Crystal & Symmetry & Theory & Remark & E_mix (ref. La4AgAl and La4AuAl, both P4/mmm) [meV per atom] \\
\hline
tetragonal La8AgAuAl2 & I4/mmm & PET-OMat-S (machine-learned potential) & doubtful: the cell and its end members may not have kept one structure & -0.426 \\